| crystal | space group | system | theory | remark | result |
|---|---|---|---|---|---|
| WMo2Pt | P42/mmc | - | MACE-MPA-0 (machine-learned potential) | - | V/N 15.7 A^3/atom |
| Y2ZnSi | Amm2 | lattice fixed to that of Y2ZnAl | vdW-DF-cx | - | density of states within about 0.2 eV of the Fermi energy 1.137 states/eV per atom; Fermi velocity averaged over the Fermi surface 2.423 10⁵ m/s |
| PbS2 | Pnnm | - | HSE06 hybrid DFT | - | crystallographic density Dx 5.299 g/cm³; mean nearest-neighbour distance 2.373 Å; lattice parameter along the a axis 5.418 Å; lattice parameter b 7.021 Å; unit-cell parameter c 4.470 Å; average distance from the S site to its first coordination shell 2.070 Å |
| AuCN | P6mm | - | r2SCAN meta-GGA | doubtful: it includes the strain energy of another functional's geometry | formation energy from the elements 0.30 eV per atom |